Computed values

formula  symmetry  case  method  remark  result
pristine Ru(0001)  -  band of the antisymmetric N-H stretch of NH2 bonded to two Ru (one mode per cell) at the reacting site before the step NH2* → NH* + H* (earlier: NH2 is adsorbed alone), 1.0 nm² surface cell  rev-vdW-DF2  such values missed their lab check in r2SCAN+rVV10  harmonic wavenumber 3383 cm-1
reaction Rh(EtCp)(chd)* → Rh(chd)* + (EtCp)* on Rh(211) precovered with 7.9 O per nm²  -  1.78 nm² cell, chd: 1,3-cyclohexadiene  rev-vdW-DF2  a lower path may have been missed  Rh-C distance in the transition state (breaking bond) 2.86 Å; magnitude of the transition state's imaginary frequency (rigid slab) 47 cm-1; net Bader charge on the adsorbate in the transition state 0.42 e; zero-point correction to the forward barrier -0.03 eV
shorted MIM capacitor with a wurtzite Al$_{0.67}$Sc$_{0.33}$N(0001) dielectric and Mo(110) electrodes  -  8 cation planes thick, ordered alloy with zigzag chains of the rarer cation, bcc Mo strained to fit the film, abrupt single-domain model, with Ru in place of the metal of the electrode's first plane at its top interface, polarized away from the top interface  r²SCAN+rVV10  not checked against measurements; an electrode reconstructed  out-of-plane electric field in the film (negative if it opposes the polarization) -1.3 MV/cm
wurtzite zinc(II) oxide  P6$_3$mc  Os on the Zn site, ground-state configuration in each charge state  HSEsol  the spin is unsure; not checked against measurements  relaxation volume (charge +1, Fermi level at the valence band top) 8.5 Å³; relaxation volume (charge +1, Fermi level at the conduction band bottom) 10.8 Å³; slope of the formation energy with tensile biaxial strain in the (001) plane (charge +1, Fermi level at the valence band top) -186 meV/%; slope of the formation energy with tensile strain under uniaxial stress along [100] (charge +1, Fermi level at the valence band top, minimum over orientations) -95 meV/%; slope of the formation energy with tensile strain under uniaxial stress along [100] (charge +1, Fermi level at the valence band top, maximum over orientations) -29 meV/%
reaction Co(acac)3* → Co(CH3C(O)CHC(CH2)O)(acac)2* + H* on Si-terminated CoSi2(111) precovered with 4.0 I per nm²  -  1.49 nm² cell, acac: acetylacetonate  r²SCAN+rVV10//rev-vdW-DF2  the same calculation in rev-vdW-DF2 missed its lab check on clean surfaces' barriers; it binds differently on the clean surface  energy of the transition state less that on the clean surface, both relative to the gas 0.89 eV
As$_2$Se$_3$ (amorphous)  -  reaction As-Se + HCl → As-Cl + H-Se of one molecule with one As-Se bond, product of attack on a representative 2.41 Å As–Se bond, attacked As initially coordinated by 3 Se, leaving Se by 2 As at 93° to that bond  r²SCAN+rVV10  a learned potential made the glass  distance from the attacked As to the leaving Se 3.97 Å; distance from the attacked As to the molecule's Cl 2.29 Å; distance from the molecule's Cl to the transferred H 4.49 Å; distance from the leaving Se to the transferred H 1.48 Å
fluorinated MgO(111), with 13.1 F per nm²  -  reaction MgCl* + F* + HCl(g) → MgCl2* + HF(g) at a top Mg atom (originally bonded to 3 O and 3 F), 1.22 nm² supercell  HSE06-D3(BJ)//r²SCAN+rVV10  not checked against measurements; a state may be metastable  reaction energy of the ligand's uptake 0.64 eV
β-trisilicon tetranitride  -  complex of Mg on the Si site and P on the Si site, charge 0, spin 1/2, about C1 symmetry, nucleus: Mg with 4 N at 1.92 to 2.00 Å, part of the defect, 2.0 Å from the atom with the most spin  HSE  -  net spin on the atom (in its Voronoi cell) -0.001 electrons; net s spin on the atom (in its PAW sphere) -0.001 electrons; net p spin on the atom (in its PAW sphere) -0.001 electrons
α-cristobalite SiO2(101) with 4.9 single silanols per nm²  -  band of the O-H stretch of OH bonded to Hf (the highest in wavenumber of 3 such; one mode per cell) at the reacting site before the step Hf-O-H* + InMe3 → Hf-O-InMe2* + CH4 (earlier: HfCl4 binds at O-H and loses Cl as HCl, then H2O replaces the grafted group's Cl with OH, releasing HCl (three times)), 1.6 nm² cell  r²SCAN+rVV10  such values missed their lab check in r2SCAN+rVV10  harmonic wavenumber 3928 cm-1; anharmonic wavenumber (Morse estimate) 3743 cm-1; harmonic wavenumber with D in place of H 2864 cm-1
OH⁻ attack on cluster-modeled low-k organosilicate (Si(OH)$_3$-CH$_3$) in water with Si-C bond rupture  -  6 added explicit waters, c(etchant) = 1 mol/L, along the associative path  ωB97M-V/SMD//B3LYP-D4  this method missed its lab check  electronic energy of the reactant complex relative to the separated reactants -76.5 kJ/mol; electronic energy of the first transition state relative to the separated reactants (Si-O forms and H transfer) -13.2 kJ/mol; electronic energy of the intermediate relative to the separated reactants (adduct) -39.6 kJ/mol; electronic energy of the second transition state relative to the separated reactants (Si-C breaks and H transfer) 60.4 kJ/mol; electronic energy of the product complex relative to the separated reactants -163.7 kJ/mol
InP  F-43m  Ge on P's site at the In core of the 90° Shockley partial, Burgers vector 1/6⟨112⟩, line along ⟨110⟩, glide plane (111), core structure: glide set, with the double-period reconstruction, one defect per 16.7 Å of line  HSE06 on r²SCAN geometries  not checked against measurements; includes the potential of a charged line, which depends on the cell  transition level above the bulk valence band (+1/-1, at the core) 1.13 eV
a-Ga$_2$O$_3$  -  O atom (bonded to 4 Ga; 3.58 Å from the defect) at an O vacancy (charge +2; the missing O was bonded to 3 Ga; nearest metals Ga at 1.7 Å, Ga at 2.0 Å, Ga at 2.8 Å, Ga at 3.3 Å and Ga at 3.3 Å)  LAK on r²SCAN geometries  such values missed their lab check; a learned potential made the glass; includes a lasting rearrangement of the glass  quadrupole coupling C_Q of ¹⁷O 2.04 MHz
GaN(0001) with 75% OH and 25% H$_2$O on the top-layer Ga sites  -  C atom (in C5H16NSi, which has no bond to the surface; bonded to 3 H and Si; C-Si 1.85 Å; one of 2 alike) of reacted SiMe3(NMe2) (turned into C5H16NSi (with H from the slab, with no bond to the surface)), coverage 0.95 × 10¹⁴ cm⁻²  r²SCAN ΔSCF on r²SCAN+rVV10 geometries  not checked against measurements; the slab has an unscreened polarization field; the surface is metastable, as it has a lower form; other products may be lower  core-level C 1s binding-energy shift (relative to C bonded to 3 H and Si in gaseous SiMe3(NMe2)) 0.32 eV; initial-state part of the C 1s shift (relative to C bonded to 3 H and Si in gaseous SiMe3(NMe2)) 1.32 eV; final-state (screening) part of the C 1s shift (relative to C bonded to 3 H and Si in gaseous SiMe3(NMe2)) -1.00 eV
bare Mo(110) surface  -  O atom (bonded to C, and to 2 Mo of the surface; one of 2 alike) of intact adsorbed dicobalt hexacarbonyl tert-butylacetylene, coverage 0.65 × 10¹⁴ cm⁻²  RPBE ΔSCF on r²SCAN+rVV10 geometries  not checked against measurements; partly dissociated, with a bond stretched by over 18%  core-level O 1s binding-energy shift (relative to O bonded to C in gaseous CCTBA, after adding the adsorbate-free surface's work function) -3.57 eV
Ti3SiC2  P63/mmc  Ir migration by the vacancy mechanism, on Si's site, paired with a vacancy of Si  PBEsol on r²SCAN geometries  not checked against measurements; the host rearranges differently round the pair and the lone vacancy  solute-vacancy binding energy (positive if they attract) 0.09 eV
the gas-phase dissociative electron attachment e⁻ + Ru(CO)4(py) → Ru(CO)3(py)⁻ + CO  -  py: pyridine  r²SCAN-D4//ωB97X-D3(BJ)  not checked against measurements  thermochemical threshold energy at 0 K 0.02 eV
the gas-phase dissociative ionization e⁻ + WOCl4(thf) → WCl4(thf)⁺ + O + 2 e⁻  -  thf: tetrahydrofuran  ωB97M-V//ωB97X-D3(BJ)  not checked against measurements  thermochemical threshold energy at 0 K 13.06 eV
clean nickel (111) surface  -  ordered monolayer of the carboxylic acid C12H25NO2 (R-COOH → RCOO* + ½ H2, R = 11-aminoundecyl)  BEEF-vdW on rev-vdW-DF2 geometries  this kind of calculation missed its lab check  packing density with the lowest energy per molecule (out of 3.85, 4.81 and 5.5) 3.85 molecules/nm²
indium gallium zinc oxide  -  O primary knock-on atom (PKA), layered Ga/Zn-ordered structure (b < a < c), PKA bonded to 2 Ga and 2 Zn, 182-atom supercell at 0 K, recoil along [0.73 1 0.09], 38° from aiming at a bonded neighbour, passing 0.5 Å from the O atom 3.2 Å ahead  r²SCAN molecular dynamics  may be off, as a trajectory didn't conserve energy well  greatest kinetic energy of any other atom (after a recoil of 15.7 eV) 1.6 eV
Ge_Mo substitutional defect in amorphous Mo$_2$C  -  mean of the per-site values  r²SCAN  not checked against measurements; a learned potential made the glass; sites were chosen for an easy hop of the host's atom  binding energy to a neighbouring Mo vacancy (positive if they attract) 0.08 eV
Ti$_2$AlC  P6$_3$/mmc  interstitial Rh atom  r²SCAN  not checked against measurements  solution energy (against bulk Rh) -0.27 eV
perovskite compound KNbO$_3$  -  (111) film at +2% biaxial strain, space group Cm, pseudocubic axes a ≤ b ≤ c, single domain at 0 K and fixed strain  GGA-PBEsol  the same calculation in r2SCAN+rVV10 missed its lab check; the cell is polar, so this may be a frozen ferroelectric's response  lowest principal static permittivity 21.5; middle principal static permittivity 33.8; highest principal static permittivity 37.9
cobalt monoaluminide  Pm$\bar{3}$m  uniaxial strain ⊥ (110), zero transverse strain  r²SCAN  run without spin, though a magnetic state lies lower at the highest stress  strain energy (at 1.2% tensile strain) 1.8 meV/atom; strain energy (at 3% tensile strain) 11.5 meV/atom; strain energy (at 6% tensile strain) 43.9 meV/atom; strain energy (at 9% tensile strain) 92.7 meV/atom; strain energy (at 12% tensile strain) 154.2 meV/atom
amorphous InGaO_x (In/Ga = 2/1)  -  O atom (bonded to 3 In and 1 Ga at 1.86 to 2.31 Å), defect-free, melt-quenched sample 8  r²SCAN  such values missed their lab check; a learned potential made the glass  quadrupole coupling C_Q of ¹⁷O -2.61 MHz; field-gradient asymmetry η 0.49
rutile stannic oxide  -  Pt on the Sn site, charge +1, spin 1/2, about D2h symmetry, nucleus: Sn with 6 O at 2.06 to 2.07 Å, 5.87 Å from the atom with the most spin, mean of 4 alike  DD-PBE0 on HSE06 geometries  the isotropic part lacks core polarization  isotropic ¹¹⁹Sn hyperfine coupling a 2.31 MHz; axial ¹¹⁹Sn hyperfine coupling b (A∥ = a + 2b) -0.06 MHz
Bi at the Cu(111)/N-terminated wurtzite AlN(000$\bar{1}$) coincidence interface  -  most stable site, solute coverage 1 atom per 0.72 nm², 13:9 coincidence cell, 13.9° rotation, AlN strained -2.2% and -2.2%  r²SCAN  an idealized interface, with no sites tried inside the AlN  shortest Bi-N distance from the solute 2.39 Å; shortest Bi-Cu distance from the solute 2.85 Å; Bader charge of the Bi solute 0.57 e; Voronoi volume of the Bi solute 19.0 Å³
elemental silicon-I  -  complex of a Bi substitutional and a Zn substitutional, charge 0, spin 1/2, about Cs symmetry, nucleus: Si with 4 Si at 2.35 to 2.36 Å, 3.76 Å from the atom with the most spin  PBEsol on HSE06 geometries  probably depends on the cell's size  net spin on the atom (in its Voronoi cell) 0.025 electrons
a free-standing (111) film of 4 cation layers cut from brookite (Pbca) TiO2  -  indexed on a 9.2 × 5.4 × 5.1 Å cell, with 7 H2O taken up on each face per 74 Å² cell  PBEsol on r²SCAN+rVV10 geometries  not checked against measurements; these methods wrongly put other TiO2 phases below rutile  energy relative to the bulk rutile (P42/mnm) phase and free H2O at 0 K -197.1 meV per cation; energy of the crystal that it was cut from relative to the bulk rutile (P42/mnm) phase -41.9 meV per cation
a-In–Ga–Zn–O with cation ratio In:Ga:Zn = 2:1:2  -  O atom (bonded to 1 Ga and 2 Zn; 2.95 Å from the defect) at two interstitial H from a split H2 (charge 0; as one H on metal and a hydroxyl; the metals nearest to either H are In at 1.9 Å, Zn at 2.4 Å, Zn at 2.4 Å, Zn at 2.5 Å and Zn at 2.5 Å)  HSE06 on r²SCAN geometries  such values missed their lab check; a learned potential made the glass  quadrupole coupling C_Q of ¹⁷O -3.21 MHz
Si₂Ge≡Si• centre near the interface of SiO$_2$ on Si$_{0.5}$Ge$_{0.5}$(001) pseudomorphically strained to Si  -  0.8 Å into the Si0.5Ge0.5 from interface 2, total charge 0, reaction: Si-H + H′2 → Si-H′ + HH′  HISS  one path at one site in one model; the same calculation in HSE06 missed its lab check  forward barrier 2.55 eV; reverse barrier 2.18 eV; reaction energy (final less initial state) 0.38 eV
excess oxygen atom in a-W$_4$N  -  strongest binding site in one cell, W neighbor distances 2.07/2.11/2.11/2.23 Å  r²SCAN  a most stable site has a host atom moved to another place, and a lower one may have been missed; a learned potential made the glass  vibrational frequency of O in the fixed host (lowest of three modes) 452 cm⁻¹; vibrational frequency of O in the fixed host (middle of three modes) 487 cm⁻¹; vibrational frequency of O in the fixed host (highest of three modes) 507 cm⁻¹
wurtzite AlN  P63mc  Re on Al's site, net spin 1 μB at charge +3 and 2 μB at charge +2  r²SCAN  -  mass-weighted displacement ΔQ between the charge states (+3/+2) 1.05 amu^½ Å; largest displacement of an atom between the charge states (+3/+2) 0.07 Å